Mg-doped, O-deficient tetragonal HfO$_2$ (P42/nmc) with Mg on 3.12% of cation sites and compensating vacancies on 1.56% of O sites, film constrained in plane to the (001) net of the polar phase, biaxially strained by 0%, own lowest-energy orientation, alloy modeled by one Hf$_{31}$MgO$_{63}$ SQS by r2SCAN+rVV10 (remark: the tetragonal cell is distorted, and is tetragonal only on average) -> mean Bader net atomic charge on magnesium 1.77 e, mean Bader net atomic charge on hafnium 2.73 e, mean Bader net atomic charge on oxygen -1.37 e
polar o-Hf$_{0.5}$Zr$_{0.5}$O$_2$ with 3.12% of the cations replaced by Mg and 1.56% of the O sites left vacant as compensation, (111) layer biaxially strained by -2%, one Zr$_{16}$Hf$_{15}$MgO$_{63}$ quasirandom cell, no configurational averaging by r2SCAN+rVV10 -> mean Bader net atomic charge on magnesium 1.77 e, mean Bader net atomic charge on hafnium 2.72 e, mean Bader net atomic charge on zirconium 2.69 e, mean Bader net atomic charge on oxygen -1.36 e